## amorphous InGaZnO4 (cooled at 270 K/ps), O atom (bonded to 2 Ga and 1 Zn; 3.69 Å from the defect) at interstitial H (charge +1; as a hydroxyl; nearest metals Ga at 2.5 Å, In at 2.7 Å, Zn at 3.0 Å, In at 3.2 Å and Ga at 3.6 Å)
LAK on r2SCAN geometries results
remark: such values missed their lab check; a learned potential made the glass
¹⁷O quadrupolar coupling constant C_Q: 4.32 MHz